DFT results

We ran HSE06 on r2SCAN geometries on an O atom (bonded to 1 Ga and 2 Zn; 1.56 Å from the defect) at interstitial H (charge -1; as a hydroxyl; nearest metals Zn at 2.3 Å, Zn at 2.4 Å, Ga at 2.6 Å, Zn at 2.6 Å and In at 3.0 Å) in amorphous In-Ga-Zn oxide (In:Ga:Zn = 1:3:6) (remark: such values missed their lab check; a learned potential made the glass; metals trap two of the electrons, and in HSE06 such forms are almost never as stable as charge +1; includes a lasting rearrangement of the glass) and found that its ¹⁷O NMR quadrupolar coupling parameter C_Q is 3.78 MHz. We ran DD-r2SCAN on Ir on In's site in bixbyite In2O3 (space group Ia-3) (on the In site with 6 O neighbours at a mean 2.18 Å, net spin 2 μB at charge +2 and 1 μB at charge +1) and found that its (+1/+2) thermodynamic transition level above the valence band edge is 1.58 eV and its (+1/+2) thermodynamic transition level below the conduction band edge is 1.94 eV.